compound	symmetry	method	surface energy σ [J/m2]
Ti3V2Re4Pd (1 0 0) surface	P4/mmm	r2SCAN meta-GGA	3.01